Computed values

HSE run on diamond cubic silicon, S_Si–Se_Si complex, total spin moment of 1 μB in the +1 charge state and 0 μB in the 0 charge state (remark: depends on the cell's size) finished: charge-state transition level (+1/0) referenced to the VBM = 1.02 eV, charge-state transition level (+1/0) under the CBM = 0.12 eV
DD-r2SCAN run on ZnTe (space group F-43m), vacancy of Zn next to a vacancy of Zn, in its lowest form at each charge (remark: the pair may not be bound; not checked against measurements) finished: charge-state transition level (−2/−3) referenced to the VBM = 1.08 eV, pressure coefficient of ε(-2/-3) − EV = -52 meV/GPa, pressure coefficient of the (-2/-3) transition level relative to the conduction band, as depth below the CBM = 158 meV/GPa
DD-r2SCAN run on ordered Hf0.5Zr0.5O2 (space group Pc), La_Zr–V_O complex, O site, 1 Hf + 2 Zr neighbours at a mean 2.11 Å, net moment 1 μB at charge +2 and 0 μB at charge +1 (remark: the host itself traps this carrier about as well) finished: charge-state transition level (+2/+1) referenced to the VBM = 0.79 eV, charge-state transition level (+2/+1) under the CBM = 5.55 eV
r²SCAN run on single interstitial La atom in a-Si4O5N2, lowest-energy site per supercell, averaged over supercells (remark: not checked against measurements; a learned potential made the glass) finished: charge-state transition level (+3/+1) referenced to the VBM = 0.90 eV, charge-state transition level (+1/0) referenced to the VBM = 3.55 eV
DD-RSH-CAM run on bromellite (beryllium oxide), Ta_i defect (remark: a lower state may be missing; not converged with the cell's size; spin-orbit coupling matters here, and is left out; less sure for a partly filled d or f shell; the host's gap may be too wide; this method missed its lab check) finished: charge-state transition level (−1/−2) referenced to the VBM = 9.12 eV, charge-state transition level (−1/−2) under the CBM = 2.55 eV, charge-state transition level (−2/−3) referenced to the VBM = 9.91 eV, charge-state transition level (−2/−3) under the CBM = 1.75 eV, charge-state transition level (−3/−5) referenced to the VBM = 10.61 eV, charge-state transition level (−3/−5) under the CBM = 1.05 eV
r2SCAN+rVV10 on r2SCAN geometries run on extra tungsten atom in amorphous hydrogenated silicon carbide (a-SiC:H) with H content of 42%, lowest-energy site per supercell, averaged over supercells (remark: not checked against measurements; the glass is a bond-switching model; an electronic state is unsure; inside a band) finished: charge-state transition level (+2/+1) referenced to the VBM = -0.12 eV
dielectric-dependent range-separated hybrid r2SCAN run on H_i (within the layer) in free-standing single-layer GaS (remark: such values missed their lab check) finished: charge-state transition level (+1/−1) referenced to the VBM = 2.42 eV, charge-state transition level (+1/−1) under the CBM = 1.87 eV, vacuum-referenced (+1/-1) charge transition level = -4.91 eV
r²SCAN run on monoclinic hafnium oxide, V_O–H_i complex, at the O site with 4 Hf neighbors (average distance 2.20 Å), spin moment 1 μB in the 0 charge state and 0 μB in the -1 charge state, with the 0 charge state in a metastable structure (remark: one charge is never the lowest (negative U); this method missed its lab check) finished: charge-state transition level (0/−1) referenced to the VBM = 4.09 eV, charge-state transition level (0/−1) under the CBM = 0.50 eV
rev-vdW-DF2 run on Ni adsorbed on free-standing single-layer GaTe (remark: the same atoms are lower as another defect; such values missed their lab check) finished: charge-state transition level (+1/0) referenced to the VBM = -0.07 eV, charge-state transition level (+1/0) under the CBM = 1.53 eV, vacuum-referenced (+1/0) charge transition level = -5.57 eV, charge-state transition level (0/−1) referenced to the VBM = 1.63 eV, charge-state transition level (0/−1) under the CBM = -0.18 eV, vacuum-referenced (0/-1) charge transition level = -3.87 eV
HISS run on beta-silicon nitride, C_Si–V_N complex, at the N site with 3 Si neighbors (average distance 1.73 Å), spin moment 1 μB in the 0 charge state and 0 μB in the -1 charge state, with the -1 charge state in a metastable structure (remark: this method missed its lab check) finished: charge-state transition level (0/−1) referenced to the VBM = 4.74 eV, charge-state transition level (0/−1) under the CBM = 1.89 eV
DD-r2SCAN run on baddeleyite (zirconia), Au_Zr defect, total magnetization (μB): 1 for q = +2, 0 for q = +1, metastable minimum for q = +1 (remark: the host itself traps this carrier about as well) finished: charge-state transition level (+2/+1) referenced to the VBM = 0.78 eV, charge-state transition level (+2/+1) under the CBM = 5.23 eV
r²SCAN run on cubic calcium fluoride, La_Ca–V_F complex, minimum-energy configuration at every charge state (remark: not checked against measurements) finished: charge-state transition level (0/−1) referenced to the VBM = 7.67 eV, pressure coefficient of ε(0/-1) − EV = 31 meV/GPa, pressure coefficient of the (0/-1) transition level relative to the conduction band, as depth below the CBM = 36 meV/GPa
DD-r2SCAN run on diamond (carbon), Zn_C defect, total spin moment of 1 μB in the -1 charge state and 0 μB in the -2 charge state finished: charge-state transition level (−1/−2) referenced to the VBM = 3.15 eV, charge-state transition level (−1/−2) under the CBM = 2.44 eV
r2SCAN with HSE06 band edges run on cubic ordered Ga0.25Al0.75P (space group P-43m), Cu_Ga defect, chemically ordered alloy (remark: less sure for a partly filled d or f shell; this method missed its lab check) finished: charge-state transition level (+1/0) referenced to the VBM = 0.16 eV, charge-state transition level (+1/0) under the CBM = 2.15 eV, charge-state transition level (0/−1) referenced to the VBM = 0.80 eV, charge-state transition level (0/−1) under the CBM = 1.51 eV, charge-state transition level (−1/−2) referenced to the VBM = 1.31 eV, charge-state transition level (−1/−2) under the CBM = 0.99 eV
r2SCAN with HSE06 band edges + a polaron self-interaction correction run on zircon-type ZrSiO4, Ga_Si defect (remark: the host's gap may be too narrow; this method missed its lab check) finished: charge-state transition level (0/−1) referenced to the VBM = 1.06 eV, charge-state transition level (0/−1) under the CBM = 5.39 eV
HSE run on 2H-tungsten disulfide, H_i defect, total spin moment of 1 μB in the 0 charge state and 0 μB in the -1 charge state finished: charge-state transition level (0/−1) referenced to the VBM = 1.16 eV, charge-state transition level (0/−1) under the CBM = 0.36 eV